Simulation summary

Calculations on rock salt barium monoxide (space group Fm-3m) with AFQMC on cohesion (against r2SCAN+rVV10) yield a cohesive energy correction ΔE_coh from AFQMC of -0.25 eV atom⁻¹.
Calculations on KSbO3 (space group R-3) with AFQMC on cohesion (against r2SCAN) yield a cohesive energy correction ΔE_coh from AFQMC of -0.02 eV atom⁻¹.
With AFQMC on cohesion (against r2SCAN), we obtain for Be₃ZnO₄ (space group I-42m) a cohesive energy correction ΔE_coh from AFQMC of -0.09 eV atom⁻¹.
Calculations on CaGeN (space group C2/m) with AFQMC on cohesion (against r2SCAN) yield a cohesive energy correction ΔE_coh from AFQMC of -0.07 eV atom⁻¹.
With AFQMC on cohesion (against r2SCAN+rVV10), we obtain for 2H-PbI2 (space group P-3m1) a cohesive energy correction ΔE_coh from AFQMC of 0.01 eV atom⁻¹.
Calculations on CdHgSeS (space group R3m) with AFQMC on cohesion (against r2SCAN) yield a cohesive energy correction ΔE_coh from AFQMC of 0.07 eV atom⁻¹.
With AFQMC on cohesion (against r2SCAN), we obtain for CaAg2S2 (space group P-3m1) a cohesive energy correction ΔE_coh from AFQMC of -0.08 eV atom⁻¹.
Calculations on Al₇YN₈ (space group Cm) with AFQMC on cohesion (against r2SCAN) yield a cohesive energy correction ΔE_coh from AFQMC of 0.05 eV atom⁻¹.
With AFQMC on cohesion (against r2SCAN), we obtain for LiNbO2 (space group P63/mmc) a cohesive energy correction ΔE_coh from AFQMC of 0.17 eV atom⁻¹.
Calculations on wurtzite ZnO (space group P63mc) with AFQMC on cohesion (against r2SCAN) yield a cohesive energy correction ΔE_coh from AFQMC of 0.01 eV atom⁻¹.
With AFQMC on cohesion (against r2SCAN), we obtain for Ni2In-type rubidium sulphide a cohesive energy correction ΔE_coh from AFQMC of 0.04 eV atom⁻¹.
With AFQMC on cohesion (against r2SCAN), we obtain for SrNaAs (space group P-62m) a cohesive energy correction ΔE_coh from AFQMC of -0.08 eV atom⁻¹.
Calculations on Mg₄Te₃S (space group Pmm2) with AFQMC on cohesion (against r2SCAN) yield a cohesive energy correction ΔE_coh from AFQMC of 0.02 eV atom⁻¹.
With AFQMC on cohesion (against r2SCAN+rVV10), we obtain for SnPbS₂ (space group Pmc2₁) a cohesive energy correction ΔE_coh from AFQMC of -0.01 eV atom⁻¹.
Calculations on SrSiF6 (space group R-3m) with AFQMC on cohesion (against r2SCAN) yield a cohesive energy correction ΔE_coh from AFQMC of -0.03 eV atom⁻¹.
With AFQMC on cohesion (against r2SCAN), we obtain for LiSiBO₄ (space group I-4) a cohesive energy correction ΔE_coh from AFQMC of 0.01 eV atom⁻¹.
Calculations on wurtzite-derived Mg₂SbN₃ with AFQMC on cohesion (against r2SCAN) yield a cohesive energy correction ΔE_coh from AFQMC of 0.03 eV atom⁻¹.
Calculations on BaZnOS (barium zinc oxysulfide) (space group Cmcm) with AFQMC on cohesion (against r2SCAN+rVV10) yield a cohesive energy correction ΔE_coh from AFQMC of -0.22 eV atom⁻¹.
Calculations on Rb2HgSnTe4 (space group I-42m) with AFQMC on cohesion (against r2SCAN) yield a cohesive energy correction ΔE_coh from AFQMC of 0.06 eV atom⁻¹.
With AFQMC on cohesion (against r2SCAN+rVV10), we obtain for delafossite silver gallium oxide (space group R-3m) a cohesive energy correction ΔE_coh from AFQMC of -0.19 eV atom⁻¹.
Calculations on TlNaCs₂F₆ (space group Fm-3m) with AFQMC on cohesion (against r2SCAN) yield a cohesive energy correction ΔE_coh from AFQMC of 0.01 eV atom⁻¹.
With AFQMC on cohesion (against r2SCAN+rVV10), we obtain for Cs₂TeSe₄ (space group C2/m) a cohesive energy correction ΔE_coh from AFQMC of -0.10 eV atom⁻¹.
With AFQMC on cohesion (against r2SCAN), we obtain for LiZnP (lithium zinc phosphide) (space group F-43m) a cohesive energy correction ΔE_coh from AFQMC of 0.03 eV atom⁻¹.
With AFQMC on cohesion (against r2SCAN), we obtain for Mg2Ge2AsP3 (space group C2) a cohesive energy correction ΔE_coh from AFQMC of 0.06 eV atom⁻¹.
Calculations on ZnBeSi₂P₄ (space group I-4) with AFQMC on cohesion (against r2SCAN) yield a cohesive energy correction ΔE_coh from AFQMC of 0.04 eV atom⁻¹.
With AFQMC on cohesion (against r2SCAN), we obtain for Sn₂Mg₂AsP₃ (space group C2) a cohesive energy correction ΔE_coh from AFQMC of 0.07 eV atom⁻¹.
Calculations on GaNaTe₂ (space group I4/mcm) with AFQMC on cohesion (against r2SCAN+rVV10) yield a cohesive energy correction ΔE_coh from AFQMC of -0.08 eV atom⁻¹.
Calculations on Be₂CaP₂ (space group P-3m1) with AFQMC on cohesion (against r2SCAN) yield a cohesive energy correction ΔE_coh from AFQMC of -0.10 eV atom⁻¹.
With AFQMC on cohesion (against r2SCAN+rVV10), we obtain for ZnAlSbTe (space group Pmm2) a cohesive energy correction ΔE_coh from AFQMC of -0.09 eV atom⁻¹.
With AFQMC on cohesion (against r2SCAN), we obtain for Al₂ZnGeN₄ (space group I-42m) a cohesive energy correction ΔE_coh from AFQMC of 0.04 eV atom⁻¹.
With AFQMC on cohesion (against r2SCAN), we obtain for In₂ZnGeN₄ (space group I-42m) a cohesive energy correction ΔE_coh from AFQMC of 0.11 eV atom⁻¹.
With AFQMC on cohesion (against r2SCAN), we obtain for Sn₃BaS₄ (space group Pm) a cohesive energy correction ΔE_coh from AFQMC of 0.10 eV atom⁻¹.